1. amorphous SiO<sub>2</sub> with a surface OH density of 4.1 nm⁻², C atom (in C3H9Si; bonded to 3 H and Si; one of 3 alike) of the adsorbed product of the step O-H* + SiMe3Cl → O-SiMe3* + HCl, θ = 0.69 nm⁻²: r²SCAN+rVV10 (remark: one small patch, and a learned potential made the glass; the surface is metastable, as it has a lower form; the product may have lower forms) bond length d(C-H) 1.09 Å, bond length d(C-Si) 1.86 Å, perpendicular height above the outermost heavy atom of the adsorbate-free substrate 1.7 Å
2. hydroxyl-covered monoclinic HfO<sub>2</sub>(-111) with OH densities of 2.3 nm⁻² (terminal) and 2.3 nm⁻² (bridging), C atom (in C4H10O3P; bonded to 2 H and 2 C; one of 2 alike) of reacted BuPO3H2 (split into C4H10O3P (on Hf) and H (on O)), θ = 0.76 nm⁻²: r²SCAN+rVV10 (remark: other products may be lower) bond length d(C-H) 1.10 Å, bond length d(C-C) 1.52 Å, perpendicular height above the outermost heavy atom of the adsorbate-free substrate 3.7 Å
3. Ru(0001) with a quarter monolayer of atomic oxygen adsorbed at hcp hollows in a (2×2) arrangement, C atom (bonded to H and 2 C, and to Ru of the surface; C-C 1.42 to 1.51 Å, C-surface Ru 2.17 Å) of intact adsorbed thiophene, θ = 0.99 nm⁻²: r²SCAN+rVV10 (remark: partly dissociated, with a bond stretched by over 18%; a bond of the surface opens) bond length d(C-H) 1.09 Å, perpendicular height above the outermost heavy atom of the adsorbate-free substrate 1.0 Å